Simulation summary

B₂LaTi₂ in I4/mmm by LDA -> electronic DOS in a window of about ±0.2 eV centered on the Fermi energy 0.778 states/eV per atom
Ga₂GeO₆Zn in P4/mmm by LDA -> electronic DOS in a window of about ±0.2 eV centered on the Fermi energy 0.400 states/eV per atom
ordered Mn₂FeGe₀.₅Si₀.₅ in P4̄m2, under biaxial strain of -3.6% in the (001) plane by LDA -> electronic DOS in a window of about ±0.2 eV centered on the Fermi energy 0.619 states/eV per atom, spin polarisation near the Fermi level 49.67 %, largest single-site spin moment (m_max) 2.132 μB
Br₆CdOs in R3̄ by GGA-PBEsol (remark: doubtful: the cells may be in different spin or electronic states, so their differences needn't come from the stated change) -> electronic DOS in a window of about ±0.2 eV centered on the Fermi energy 0.821 states/eV per atom
Au₂Hf in I4/mmm, external pressure of 6 GPa by GGA-PBEsol -> electronic DOS in a window of about ±0.2 eV centered on the Fermi energy 0.459 states/eV per atom, average electron speed at the Fermi level 2.988 10⁵ m/s
Al₂Au₅Ca₂ in P4/mmm by BLYP (remark: doubtful) -> electronic DOS in a window of about ±0.2 eV centered on the Fermi energy 0.486 states/eV per atom
indium monotelluride (InTe) in Fm3̄m, external pressure of 1.5 GPa by r²SCAN -> electronic DOS in a window of about ±0.2 eV centered on the Fermi energy 0.454 states/eV per atom, average electron speed at the Fermi level 10.00 10⁵ m/s
GePt₂ in P6₃/mmc by GGA-PBEsol -> electronic DOS in a window of about ±0.2 eV centered on the Fermi energy 0.530 states/eV per atom
CoAg3Al3 in R3m by v2-sregTM -> electronic DOS in a window of about ±0.2 eV centered on the Fermi energy 0.344 states/eV per atom, largest single-site spin moment (m_max) 1.550 μB
Pt₂Se₃Te₃V in P31m by LDA -> electronic DOS in a window of about ±0.2 eV centered on the Fermi energy 0.603 states/eV per atom, spin polarisation near the Fermi level 70.03 %, largest single-site spin moment (m_max) 1.293 μB
BInNbTa in P3̄m1, fixed TaNbInC cell by r²SCAN -> electronic DOS in a window of about ±0.2 eV centered on the Fermi energy 0.218 states/eV per atom, modulus of rigidity (Hill average) 113.3 GPa, VRH Young's modulus 284.7 GPa, stiffness matrix element C11 337.5 GPa, stiffness matrix element C12 129.8 GPa, stiffness matrix element C13 124.1 GPa
AsAu₆Cd in Pmm2 by r²SCAN -> electronic DOS in a window of about ±0.2 eV centered on the Fermi energy 0.261 states/eV per atom
PtAgCu2 in P2/m by GGA-PBEsol -> electronic DOS in a window of about ±0.2 eV centered on the Fermi energy 0.344 states/eV per atom, average electron speed at the Fermi level 7.277 10⁵ m/s
AsSc₂Te in P6₃/mmc by HSE12 -> electronic DOS in a window of about ±0.2 eV centered on the Fermi energy 0.398 states/eV per atom
La₅P₄Se in R3̄m by r2SCAN+rVV10 -> electronic DOS in a window of about ±0.2 eV centered on the Fermi energy 0.235 states/eV per atom
zirconium monosulfide (ZrS) in P4/nmm, ε_biax = +3% in the (110) plane, all other strains zero by LAK -> electronic DOS in a window of about ±0.2 eV centered on the Fermi energy 0.668 states/eV per atom, average electron speed at the Fermi level 4.349 10⁵ m/s, E(ε) − E(0) 22.76 meV per atom, average in-plane stress (tensile positive) 5.916 GPa
TiTaAl in P63/mmc by HSE06 -> electronic DOS in a window of about ±0.2 eV centered on the Fermi energy 0.215 states/eV per atom
F₆IrPb in R3̄ by LDA -> electronic DOS in a window of about ±0.2 eV centered on the Fermi energy 0.885 states/eV per atom, spin polarisation near the Fermi level -83.45 %, largest single-site spin moment (m_max) 0.624 μB
Mg2Y6N in Fm-3m, -1.6% biaxial strain in the (001) plane by GGA-PBEsol -> electronic DOS in a window of about ±0.2 eV centered on the Fermi energy 1.197 states/eV per atom, E(ε) − E(0) 4.212 meV per atom, average in-plane stress (tensile positive) -1.601 GPa
In₂OY₆ in Fm3̄m by AM05 -> electronic DOS in a window of about ±0.2 eV centered on the Fermi energy 0.843 states/eV per atom
3R-NbS2 in R3m, at 4 GPa by HSEsol -> electronic DOS in a window of about ±0.2 eV centered on the Fermi energy 0.648 states/eV per atom, average electron speed at the Fermi level 3.333 10⁵ m/s
CdSnTe2 in P4/mmm, on the lattice of PbSnTe2 by r²SCAN -> electronic DOS in a window of about ±0.2 eV centered on the Fermi energy 0.205 states/eV per atom, average electron speed at the Fermi level 6.345 10⁵ m/s, modulus of rigidity (Hill average) 18.38 GPa, VRH Young's modulus 45.09 GPa, stiffness matrix element C11 52.29 GPa, stiffness matrix element C12 17.57 GPa
Ga₂IrSr₂ in C2/m by r2SCAN+D3(BJ)-ATM+SOC -> electronic DOS in a window of about ±0.2 eV centered on the Fermi energy 0.607 states/eV per atom
BCCr₂Ta in Pmc2₁ by GGA-PBEsol -> electronic DOS in a window of about ±0.2 eV centered on the Fermi energy 0.804 states/eV per atom
FeMn₄Pd₄ in C2/m by r²SCAN (remark: not the ground state; doubtful: it relaxed to a cell whose proportions differ from the given one's by over 8%) -> electronic DOS in a window of about ±0.2 eV centered on the Fermi energy 0.427 states/eV per atom, spin polarisation near the Fermi level -30.17 %, largest single-site spin moment (m_max) 4.185 μB
In3B2SbAs4 in Imm2, -1.2% uniaxial strain along [100] by GGA-PBEsol -> electronic DOS in a window of about ±0.2 eV centered on the Fermi energy 0.136 states/eV per atom, uniaxial stress σ (positive in tension) -0.934 GPa
Ni₅Sn₂ in P4/mmm, fixed Pt₅Sn₂ cell by GGA-PBEsol -> electronic DOS in a window of about ±0.2 eV centered on the Fermi energy 0.676 states/eV per atom, modulus of rigidity (Hill average) 23.76 GPa, VRH Young's modulus 55.92 GPa, stiffness matrix element C11 53.79 GPa, stiffness matrix element C12 10.52 GPa, stiffness matrix element C13 19.25 GPa
AgAu₂Cu₂In in P6̄m2 by GGA-PBEsol -> electronic DOS in a window of about ±0.2 eV centered on the Fermi energy 0.296 states/eV per atom
Fe2Si in P-3m1, +1.6% uniaxial strain along [0001], other dimensions held by r²SCAN (remark: doubtful) -> electronic DOS in a window of about ±0.2 eV centered on the Fermi energy 0.359 states/eV per atom, spin polarisation near the Fermi level 59.30 %, largest single-site spin moment (m_max) 2.773 μB
Ni₂PtSi₄Ti in Pm, -2% axial strain in the [001] direction by GGA-PBEsol -> electronic DOS in a window of about ±0.2 eV centered on the Fermi energy 0.572 states/eV per atom
FeTi₅Zn₄ in P4/mmm by LDA -> electronic DOS in a window of about ±0.2 eV centered on the Fermi energy 0.735 states/eV per atom, modulus of rigidity (Hill average) 37.27 GPa, VRH Young's modulus 103.2 GPa, stiffness matrix element C11 192.7 GPa, stiffness matrix element C12 124.5 GPa, stiffness matrix element C13 140.7 GPa
AsNi₃Sr₄ in Pmm2, fixed Sr₄Ni₃P cell by HSE06 -> electronic DOS in a window of about ±0.2 eV centered on the Fermi energy 0.388 states/eV per atom